Calculated properties

Task: estimate the r2SCAN+U+rVV10 result for C<sub>2</sub>H<sub>7</sub>FeO<sub>8</sub>P [P2<sub>1</sub>/c].
Answer: ratio of bulk modulus to shear modulus 1.93, P-wave velocity V<sub>P</sub> 5.59 km s⁻¹, shear wave velocity 3.09 km s⁻¹, Debye velocity 3.44 km s⁻¹, Debye temp. 504 K and theoretical minimum κ<sub>L</sub> 1.6 W/m-K

Task: estimate the DFT-r2SCAN result for AgBS2 [P21].
Answer: ΔE<sub>hull</sub> 72 meV atom⁻¹, atomisation energy per atom 4.04 eV/atom and density ρ 3.96 g/cm³

Task: estimate the r2SCAN + spin-orbit coupling result for GaI<sub>2</sub>Rb [R-3m].
Answer: valence-band spin splitting Δ<sub>v</sub> 0.00 meV, k-linear spin-splitting coefficient of the valence band 0.00 eV Å, spin splitting of the conduction band 0.00 meV and linear spin-splitting coefficient of the conduction band 0.00 eV Å

Task: estimate the DFT-r2SCAN result for Nb<sub>12</sub>Pt<sub>3</sub>Rh [Pmmm].
Answer: Nb 4d PDOS at E<sub>F</sub> (states/eV/Nb atom) 1.17, Rh 4d PDOS at E<sub>F</sub> (states/eV/Rh atom) 0.63 and Pt 5d PDOS at E<sub>F</sub> (states/eV/Pt atom) 0.61

Q: What does DFT-r2SCAN give for Fe2Co3Si [Cmmm]?
A: The interband imaginary permittivity ε″ at 0.5 eV is 48, the interband imaginary permittivity ε″ at 0.75 eV is 28, the interband imaginary permittivity ε″ at 1 eV is 15, the interband imaginary permittivity ε″ at 1.25 eV is 15, the interband imaginary permittivity ε″ at 1.5 eV is 23 and the interband imaginary permittivity ε″ at 2 eV is 20.

Task: estimate the DFT-r2SCAN result for Al<sub>3</sub>AuGa<sub>4</sub>La<sub>2</sub> [P-4m2].
Answer: total DOS at the Fermi energy calculated with SOC 0.22 per eV per atom

Q: What does DFT-r2SCAN give for YPt2GaSi [P4/nmm]?
A: The color coordinate L* is 75, the CIE a* is 2, the b* is 8 and the C*<sub>ab</sub> is 8.

Q: What does DFT-r2SCAN give for FeNiP<sub>2</sub>Y [I-4m2]?
A: The interband imaginary permittivity ε″ at 0.5 eV is 15, the interband imaginary permittivity ε″ at 0.75 eV is 24, the interband imaginary permittivity ε″ at 1 eV is 29, the interband imaginary permittivity ε″ at 1.25 eV is 25, the interband imaginary permittivity ε″ at 1.5 eV is 21 and the interband imaginary permittivity ε″ at 2 eV is 14.

Q: What does r2SCAN+rVV10 give for CeNpSe<sub>4</sub>Tl<sub>2</sub> [P2/m]?
A: The calculated energy band gap is 0.89 eV.

Experiment gives Ce5Si3 (Cr5B3 type, I4/mcm) a band gap of 0 eV (a metal, no gap).
Task: estimate the DFT-r2SCAN result for Ce<sub>5</sub>Si<sub>3</sub> [P6<sub>3</sub>/mcm].
Answer: calculated energy band gap 0.00 eV

Task: estimate the DFT-r2SCAN result for In<sub>3</sub>RuY<sub>4</sub> [P4/mmm].
Answer: G 27.1 GPa, Young modulus 72.1 GPa, Poisson's ratio ν 0.33, density ρ 6.73 g/cm³, bulk modulus 70.6 GPa and elastic anisotropy index Aᵁ 6.4

Task: estimate the DFT-r2SCAN result for NiPt<sub>2</sub>Ta [I4/mmm].
Answer: stiffness coefficient c<sub>11</sub> 372 GPa, stiffness coefficient c<sub>12</sub> 231 GPa, stiffness coefficient c<sub>13</sub> 217 GPa, stiffness coefficient c<sub>33</sub> 413 GPa, stiffness coefficient c<sub>44</sub> 142 GPa and stiffness coefficient c<sub>66</sub> 187 GPa

Q: What does DFT-r2SCAN give for BaCaTc2O8 [P-3m1]?
A: The cell volume per atom is 18.7 Å3/atom.

Task: estimate the r2SCAN+rVV10 result for AtH<sub>2</sub>Li [Cmcm].
Answer: formation energy -0.56 eV/atom

Task: estimate the r2SCAN shifted to the HSE06 gap result for AgCsH<sub>3</sub>Na [P2<sub>1</sub>/m].
Answer: photon energy at which the direct absorption coefficient reaches 1 μm⁻¹ 3.07 eV, calculated absorption onset relative to the band gap 0.13 eV, photon energy at which the direct absorption coefficient reaches 10 μm⁻¹ 3.40 eV, linear absorption coefficient (direct transitions, 589 nm) 0.00 per μm and limiting efficiency of a 0.5-micrometre-thick solar cell based on the direct absorption spectrum 3.5 %

Task: estimate the DFT-r2SCAN result for Ba2RhIrGa6 [C2/m].
Answer: G 38.2 GPa, Young modulus 99.1 GPa, Poisson's ratio ν 0.30, density ρ 7.41 g/cm³, bulk modulus 79.8 GPa and elastic anisotropy index Aᵁ 3.1

Task: estimate the r2SCAN+U result for LaMoO<sub>4</sub> [Cmcm].
Answer: a-axis electron effective mass 0.92 mₑ, m<sub>e</sub>* along b 9.2 mₑ and m<sub>e</sub>* along c 22 mₑ

Q: What does DFT-r2SCAN give for Al<sub>4</sub>CuY<sub>5</sub> [P4/mmm] (remark: metallic, and in good metals electrons carry most of the heat)?
A: The ratio of bulk modulus to shear modulus is 2.08, the P-wave velocity V<sub>P</sub> is 4.97 km s⁻¹, the shear wave velocity is 2.69 km s⁻¹, the Debye velocity is 3.00 km s⁻¹, the Debye temp. is 315 K and the theoretical minimum κ<sub>L</sub> is 0.71 W/m-K.

Q: What does DFT-r2SCAN give for S<sub>4</sub>ScTa [C2/m]?
A: The r2SCAN band gap without spin-orbit coupling is 0.25 eV.

Q: What does DFT-HSE06 give for BiCrF<sub>6</sub> [R-3]?
A: The maximum absolute local magnetic moment on Cr (atomic-sphere integration) is 2.44 Bohr magnetons.

Q: What does DFT-r2SCAN give for LiBaInSb2 [I-4m2]?
A: The r2SCAN band gap without spin-orbit coupling is 0.34 eV.

Q: What does DFT-r2SCAN give for AgCaSrZn [Amm2]?
A: The real part of the dielectric function at 633 nm is -9.4 and the ε″(633 nm) is 9.0.

Task: estimate the DFT-r2SCAN result for Al<sub>2</sub>AuHf<sub>2</sub> [P4/mbm].
Answer: interband imaginary permittivity ε″ at 0.5 eV 9.2, interband imaginary permittivity ε″ at 0.75 eV 30, interband imaginary permittivity ε″ at 1 eV 27, interband imaginary permittivity ε″ at 1.25 eV 19, interband imaginary permittivity ε″ at 1.5 eV 21 and interband imaginary permittivity ε″ at 2 eV 22

Task: estimate the DFT-r2SCAN result for La<sub>2</sub>Pd<sub>5</sub>Zn<sub>4</sub> [Fmmm].
Answer: absolute value of eQV_zz/h at the zinc nucleus 20.9 MHz and highest nuclear quadrupole resonance frequency of zinc 6.23 MHz